First-principles data

We ran LAK on r2SCAN geometries on cubic SiC (3C, F-43m) doped with 4.5×10²⁰ cm⁻³ Bi (0.926% of the Si sites) (periodic array of neutral dopants, at the undoped r2SCAN lattice, no spin-orbit coupling) (remark: not checked against measurements) and found that its VBM shift upon doping, with host-core alignment is -0.018 eV, its spectral weight retained by the valence band edge is 99 %, its percentage contribution of bismuth to the valence band maximum (VBM) is 0.3 %, its CBM shift upon doping, with host-core alignment is -0.029 eV, its unfolded spectral weight of the conduction band minimum is 99 % and its percentage contribution of bismuth to the conduction band minimum (CBM) is 1.9 %. When the reaction HfCl3* + F* + SiCl4(g) → HfCl4* + SiFCl3(g) at the added Hf atom (originally bonded to 6 F) on HfF4(100) surface with one added formula unit of HfF4 (1.52 nm² cell) is calculated with ωB97M-V//r2SCAN+rVV10 (remark: not checked against measurements; a state may be metastable), the reaction energy ΔE for taking up the ligand is -0.16 eV.